HSEsol predicts that Y₈(CN₂)₃N₆ [P3̄1m, no. 162] has a theoretical density of 4.55 g cm⁻³ and an energy relative to competing phases of 84 meV per atom.
r2SCAN predicts that ScCoSi [P6̄2m, no. 189] has a theoretical density of 4.93 g cm⁻³, an energy relative to competing phases of 87 meV per atom, an E_coh of 5.17 eV atom⁻¹ and an electronic density of states at the Fermi level N(E_F) of 0.30 per eV per atom.
r2SCAN predicts that LiMnSc₃HfTe₈ [R3m, no. 160] has a theoretical density of 5.37 g cm⁻³, an energy relative to competing phases of 21 meV per atom and an E_coh of 4.15 eV atom⁻¹.
r2SCAN gives Th₂CuAu₃ [P6/mmm, no. 191] a theoretical density of 14.03 g cm⁻³, an energy relative to competing phases of 5 meV per atom, an E_coh of 4.99 eV atom⁻¹ and an electronic density of states at the Fermi level N(E_F) of 0.49 per eV per atom.
r2SCAN+rVV10 gives Mg₄Pd₅Sb₄ [P4̄m2, no. 115] a theoretical density of 7.33 g cm⁻³, an energy relative to competing phases of 9 meV per atom, an E_coh of 3.76 eV atom⁻¹ and an electronic density of states at the Fermi level N(E_F) of 0.37 per eV per atom.
r2SCAN gives Ca₄Zr₃W₄C₈ [C2/m, no. 12] a theoretical density of 7.03 g cm⁻³, an E_coh of 6.44 eV atom⁻¹ and an electronic density of states at the Fermi level N(E_F) of 0.395 per eV per atom.
r2SCAN predicts that PrCo₂Ge₂ [I4/mmm, no. 139] has a theoretical density of 7.94 g cm⁻³, an energy relative to competing phases of -29 meV per atom and an electronic density of states at the Fermi level N(E_F) of 0.56 per eV per atom.
r2SCAN+rVV10 gives K₂BiTeS [P1̄, no. 2] a theoretical density of 4.04 g cm⁻³, an energy relative to competing phases of 87 meV per atom and an E_coh of 2.89 eV atom⁻¹.
r2SCAN gives Zr₆CN [P3̄1c, no. 163] a theoretical density of 6.36 g cm⁻³, an energy relative to competing phases of 67 meV per atom, an E_coh of 6.56 eV atom⁻¹ and an electronic density of states at the Fermi level N(E_F) of 0.80 per eV per atom.
r2SCAN gives Ni₈Rh₄GeSb₈Te₇ [P3m1, no. 156] a theoretical density of 8.05 g cm⁻³, an energy relative to competing phases of 83 meV per atom, an E_coh of 3.83 eV atom⁻¹ and an electronic density of states at the Fermi level N(E_F) of 0.38 per eV per atom.
r2SCAN+rVV10 predicts that AlSb [P4₂/mnm, no. 136] has a theoretical density of 4.03 g cm⁻³, an energy relative to competing phases of 84 meV per atom and an E_coh of 3.42 eV atom⁻¹. In the lab, AlSb (F-43m) shows a density of 4.26 g/cm³ (300 K) and a cohesive energy of 3.6 eV per atom (enthalpy of atomisation).
r2SCAN predicts that BiMg2TaO6 [R3] has a theoretical density of 7.48 g cm⁻³, an energy relative to competing phases of 75 meV per atom and an E_coh of 5.64 eV atom⁻¹.
r2SCAN+rVV10 gives Rb(HNO3)3(NO3) [P63] a theoretical density of 2.14 g cm⁻³, an energy relative to competing phases of 5 meV per atom and an E_coh of 3.71 eV atom⁻¹.
r2SCAN predicts that GeOsSe [Pmn2₁, no. 31] has a theoretical density of 10.81 g cm⁻³, an energy relative to competing phases of 3 meV per atom and an E_coh of 5.01 eV atom⁻¹.
r2SCAN predicts that YHf₂Ta₄N₈ [P2/m, no. 10] has a theoretical density of 11.79 g cm⁻³, an E_coh of 7.30 eV atom⁻¹ and an electronic density of states at the Fermi level N(E_F) of 0.102 per eV per atom.
r2SCAN+D4 predicts that α-GaGeTe has a theoretical density of 5.37 g cm⁻³ and an energy relative to competing phases of -3 meV per atom. Experiment gives GaGeTe (R-3m) a density of 5.46 g/cm³ (rhombohedral, calculated from lattice parameters, X-ray).